Simulation summary

DFT-HSE06 predicts that Ag$_8$As [I4/mmm] has an electronic DOS in a window of about ±0.2 eV centered on the Fermi energy of 0.246 states/eV per atom.
DFT-r2SCAN predicts that the (11-20) surface of Ru6Pt [R-3m] (6.7 Å film) has an electronic DOS in a window of about ±0.2 eV centered on the Fermi energy of 1.218 states/eV per atom.
HSEsol predicts that the (100) surface of Pd$_7$CuAs$_2$ [I4/mmm] (5.9 Å slab) has an electronic DOS in a window of about ±0.2 eV centered on the Fermi energy of 0.271 states/eV per atom.
r2SCAN+D3(BJ) gives the (100) surface of LaAu$_2$GaSi [P4/nmm] (6.5 Å slab) (remark: doubtful) an electronic DOS in a window of about ±0.2 eV centered on the Fermi energy of 0.415 states/eV per atom.
DFT-PBEsol gives the (001) surface of Fe$_8$Sn [I4/mmm] (3.6 Å slab) an electronic DOS in a window of about ±0.2 eV centered on the Fermi energy of 1.030 states/eV per atom, a degree of spin polarisation around E$_F$ of -66.36 % and a maximum local spin moment of 2.789 μB.
DFT-HSE06 gives Ca$_2$AgGaN [P2$_1$/m] an electronic DOS in a window of about ±0.2 eV centered on the Fermi energy of 0.251 states/eV per atom.
DFT-r2SCAN gives a thin (10-10)-oriented layer of La$_3$Bi$_2$Se (~12 Å thick, indexed on the ordered crystal's axes, outermost Bi replaced by As) an electronic DOS in a window of about ±0.2 eV centered on the Fermi energy of 0.749 states/eV per atom.
HSEsol predicts that the (110) surface of FeCoPt [I4mm] (5.7 Å slab) (remark: doubtful: the cells may be in different spin or electronic states, so their differences needn't come from the stated change) has an electronic DOS in a window of about ±0.2 eV centered on the Fermi energy of 0.282 states/eV per atom, a degree of spin polarisation around E$_F$ of -21.23 % and a maximum local spin moment of 3.535 μB.
r2SCAN+rVV10 gives the (001) surface of InAu$_2$SnBi [C2/m] (8.1 Å slab) an electronic DOS in a window of about ±0.2 eV centered on the Fermi energy of 0.350 states/eV per atom.
AM05 predicts that the (101) surface of Y3Ge2 [P4/mbm] (7.3 Å film) has an electronic DOS in a window of about ±0.2 eV centered on the Fermi energy of 0.999 states/eV per atom.
DFT-r2SCAN gives the (101) surface of CaSc$_4$Ga$_5$ [P4/mmm] (9.9 Å slab) an electronic DOS in a window of about ±0.2 eV centered on the Fermi energy of 0.575 states/eV per atom.
DFT-PBEsol gives the (110) surface of Sc$_2$CoIn [P4/mmm] (6.7 Å slab) an electronic DOS in a window of about ±0.2 eV centered on the Fermi energy of 1.128 states/eV per atom and a maximum local spin moment of 0.000 μB.
WC predicts that the (010) surface of Au$_2$Cu [Pnma] (8.0 Å slab) (remark: doubtful) has an electronic DOS in a window of about ±0.2 eV centered on the Fermi energy of 0.336 states/eV per atom.
DFT (LDA) predicts that the (100) surface of AgCuAl [I4mm] (7.8 Å slab) has an electronic DOS in a window of about ±0.2 eV centered on the Fermi energy of 0.300 states/eV per atom.
mBEEF predicts that La$_6$In$_2$N [Fm-3m] has an electronic DOS in a window of about ±0.2 eV centered on the Fermi energy of 0.734 states/eV per atom.
DFT-HSE06 predicts that the (0001) surface of Nb$_4$W$_3$ [R-3m] (13.0 Å slab) has an electronic DOS in a window of about ±0.2 eV centered on the Fermi energy of 0.626 states/eV per atom.
DFT-r2SCAN predicts that the (0001) surface of Ir [P6$_3$/mmc] (6.6 Å slab) has an electronic DOS in a window of about ±0.2 eV centered on the Fermi energy of 1.532 states/eV per atom.
DFT-HSE06 predicts that the (100) surface of Ru3Ga2Al [Cmmm] (8.4 Å film) has an electronic DOS in a window of about ±0.2 eV centered on the Fermi energy of 0.626 states/eV per atom.
DFT (LDA) gives the (101) surface of Ti4CoBi2 [I4/mcm] (6.5 Å film) an electronic DOS in a window of about ±0.2 eV centered on the Fermi energy of 1.254 states/eV per atom.
DFT-PBEsol gives the (110) surface of MnCo$_4$Ga$_5$ [P4/mmm] (4.0 Å slab) an electronic DOS in a window of about ±0.2 eV centered on the Fermi energy of 1.414 states/eV per atom, a degree of spin polarisation around E$_F$ of -68.72 % and a maximum local spin moment of 3.545 μB.
DFT-PBEsol predicts that a (001) film of Mg5TiIr6 (about 13 Å thick ({110} on the underlying cubic axes)) has an electronic DOS in a window of about ±0.2 eV centered on the Fermi energy of 0.547 states/eV per atom.
HISS predicts that the (110) surface of TiTa4Mo5 [P4/mmm] (9.0 Å film) has an electronic DOS in a window of about ±0.2 eV centered on the Fermi energy of 0.610 states/eV per atom.
DFT-r2SCAN predicts that a thin (110)-oriented layer of MgNbCo$_2$ (roughly 11 Å in thickness, outermost Mg sites occupied by Ag) has an electronic DOS in a window of about ±0.2 eV centered on the Fermi energy of 0.759 states/eV per atom.
DFT-r2SCAN predicts that Zr$_5$Zn$_4$Ga [P4/mmm] has an electronic DOS in a window of about ±0.2 eV centered on the Fermi energy of 0.604 states/eV per atom.